Calculated properties

formula & case & functional & remark & result \\
\hline
Si–N scission of a water-solvated silicon nitride cluster (Si(OH)₃-NHSi(OH)₃) by HF in combination with the H₃O⁺ cation & explicit solvation by 3 extra waters, 1 molar etchant in preassociated form, associative channel & r2SCAN-D4/SMD//B3LYP-D4 & this method missed its lab check; the change with temperature is unreliable; ωB97M-V's Si-N barriers are far below those from measured etch rates & log10 of the Eyring rate per bond in s⁻¹ (80 °C, 1 mol/L of preassociated etchant) 8.9 \\
oxidation of the In–As bond in the InAs cluster model InCl$_{2}$(H$_{2}$O)-AsH$_{2}$ by Br$_{2}$ in aqueous solution & concerted oxidation with 3 additional explicit waters, etchant concentration 1 mol L⁻¹ & PBE0-D3(BJ)/SMD//B3LYP-D4 & this method missed its lab check; the change with temperature is unreliable; rough, as its top isn't a saddle; the metal has fewer neighbors than in many solids, so may react far more easily than its film; the metal may hold too few waters; ωB97M-V's barriers on metals are below measured ones & log10 of the Eyring rate per bond in s⁻¹ (80 °C, 1 mol/L of etchant) 10.0 \\
aqueous cleavage of the Ga-O bond of Ga(OH)2(H2O)-OZn(OH)(H2O)2 (a cluster model of an oxide of In, Ga, Zn or Sn, such as IGZO or ITO) by water & 3 extra explicit H2O, pure water, hydrolysis reaction & r2SCAN-D4/SMD//B3LYP-D4 & this method missed its lab check; the change with temperature is unreliable; the metal has fewer neighbors than in many solids, so may react far more easily than its film; the metal may hold too few waters; ωB97M-V's barriers on metals are below measured ones; forms with a further bridge, which can be much lower, were left out & log10 of the Eyring rate per bond in s⁻¹ (80 °C, in pure water) 6.0; log10 of the Eyring rate per bond in s⁻¹ (160 °C, in pure water) 6.0 \\
aqueous oxidation of the Si-Si bond of Si(SiH3)2(OH)-SiH3 (a cluster model of silicon) by H2O2 with F⁻ & nonconcerted oxidation, 3 additional explicit H₂O, 1 M preformed etchant complex & PBE0-D3(BJ)/SMD//B3LYP-D4 & this method missed its lab check; the change with temperature is unreliable & log10 of the Eyring rate per bond in s⁻¹ (80 °C, 1 mol/L of preassociated etchant) 0.9 \\
Si–H bond scission by F⁻(aq) in the silicon model cluster Si(SiH$_{3}$)$_{3}$–H & 1 M etchant, +3 explicit H2O, direct reaction, no adduct formed & ωB97M-V/C-PCM//B3LYP-D4 & this method missed its lab check; the change with temperature is unreliable & log10 of the Eyring rate per bond in s⁻¹ (80 °C, 1 mol/L of etchant) -9.4 \\
aqueous cleavage of the Si-Si bond of SiF-Si across the dimer of a nine-atom cage cut from Si(100) and capped with H (a cluster model of silicon) by HF & 3 extra explicit H2O, [etchant] = 1 M, associative pathway & PBE0-D3(BJ)/SMD//B3LYP-D4 & this method missed its lab check; the change with temperature is unreliable & log10 of the Eyring rate per bond in s⁻¹ (80 °C, 1 mol/L of etchant) 0.4 \\
Si–O bond scission in aqueous Si(OSiH$_{3}$)$_{3}$-OSiH$_{3}$, a molecular model of SiO$_{2}$, by H2O with the aid of H$_{3}$PO$_{4}$ & 1 M etchant, +3 explicit H2O, direct reaction, no adduct formed & PBE0-D3(BJ)/SMD//B3LYP-D4 & this method missed its lab check; the change with temperature is unreliable & log10 of the Eyring rate per bond in s⁻¹ (80 °C, 1 mol/L of etchant) -2.5; log10 of the Eyring rate per bond in s⁻¹ (160 °C, 1 mol/L of etchant) -1.9 \\
aqueous cleavage of the Si-O bond of Si(CH2NH2)(OH)2-OSiH3 (a cluster model of a low-k film or a silane's monolayer) by F⁻ & 3 extra explicit H2O, [etchant] = 1 M, associative pathway & r2SCAN-D4/SMD//B3LYP-D4 & this method missed its lab check; the change with temperature is unreliable & log10 of the Eyring rate per bond in s⁻¹ (80 °C, 1 mol/L of etchant) 5.6 \\